Simulation summary

* YSc$_{2}$InN$_{4}$ [R3m], under biaxial strain of +1.5% in the (0001) plane: DFT (PBE) lattice constant a 3.366 Å, lattice constant c 31.76 Å, density 5.589 g/cm³, mean distance to the nearest neighbour 2.329 Å, shortest distance from N to its first shell of neighbours 2.281 Å, longest distance from N to its first shell of neighbours 2.400 Å